Task: estimate the r²SCAN result for an ordered alloy with sulfur at a site fraction x = 1/8 on the phosphorus sublattice of InP (F-43m) (neutral In8P7S cell of symmetry F-43m, in shear on (111) along [11-2], other stresses relaxed).
Answer: true shear stress (at 42% shear strain) 3.09 GPa, true shear stress (at 43.9% shear strain) 3.11 GPa, true shear stress (at 45.5% shear strain) 3.10 GPa, true shear stress (at 47.2% shear strain) 3.00 GPa and true shear stress (at 49% shear strain) 2.80 GPa